Calculated properties

In the lab, SnO2 (P42/mnm) shows an ionisation energy of 7.9 eV. PBEsol gives the rutile tin(IV) oxide (110) surface (space group P4_2/mnm) (film 13.5 angstroms in thickness) a VBM depth below vacuum of 7.55 eV. WC predicts that V2MoRu (space group Fm-3m) has a density of electronic states g(E) within roughly 0.4 eV on either side of the Fermi level of 0.660 states/eV per atom. r2SCAN predicts that the GaAl2 (001) surface (space group Immm) (film 17.4 angstroms in thickness) has an electron work function of 4.25 eV. LDA gives the CoNiSi2 (110) surface (space group Pmm2) (film 6.5 angstroms in thickness) an electron work function of 4.97 eV. PBEsol predicts that copper on the palladium site in dipotassium tetrabromopalladate (K2PdBr4) (space group P4/mmm) (25% Cu doping) has an a-axis length of 7.328 Å, a c-axis lattice parameter of 4.259 Å, a mean distance between the dopant and its 4 nearest neighbours of 2.409 Å and a relative variation of the volume per atom of -0.269 %. When CuI (F-43m) is measured, the ionisation energy is 6 eV (photoemission threshold). PBEsol predicts that the gamma-copper monoiodide (110) surface (film 10.6 angstroms in thickness) has a VBM depth below vacuum of 4.67 eV. revPBE gives the antifluorite dimagnesium stannide (111) surface (space group Fm-3m) (film 7.9 angstroms in thickness) a VBM depth below vacuum of 3.44 eV. LDA gives the ordered Cd0.75Zn0.25S0.5Se0.5 (010) surface (space group Cm) (film 6.3 angstroms in thickness) an E_vac − E_CBM of 4.34 eV. PBE gives the (010) surface of BiSeI (space group Pnma) (8.4 Å film) a mean nearest-neighbour distance of 2.802 Å, a separation of the film's two opposite outermost atomic planes of 7.125 Å and a smallest interatomic separation of 2.665 Å. SevenNet-l3i5 (machine-learned potential) predicts that ordered Hf0.5Ti0.5VO4 (space group Immm) has an average volume per atom of 11.0 Å3/atom. PBE predicts that a neutral oxygen monovacancy in NaSr2O6Cl (space group Fm-3m) (40 atoms per supercell, pure elements as reference) (remark: doubtful: it includes the strain energy of another functional's geometry) has a formation energy E_f of 1.06 eV. When Y2O3 (Ia-3) is measured, the band gap is 5.8 eV. LDA predicts that yttrium sesquioxide (Y2O3) (space group R-3c) has a calculated max. energy gap near E_F of 4.354 eV and a calculated occupied-unoccupied gap of 4.354 eV.